Calculated properties

Q: What does HSE06 give for the N-H pair (N_O–H_i) in θ-aluminum(III) oxide (charge -1, spin 1/2, on the O site with 3 Al at a mean 1.83 Å, about Cs symmetry, nucleus: O with 3 Al at 1.78 Å, 2.93 Å from the atom with the most spin) (remark: this charge is never the stable one)?
A: The principal ¹⁷O hyperfine value (smallest in size) is -116 MHz, the principal ¹⁷O hyperfine value (middle in size) is -117 MHz, the principal ¹⁷O hyperfine value (largest in size) is -143 MHz and the core-polarization part of the isotropic ¹⁷O hyperfine coupling is 4.90 MHz.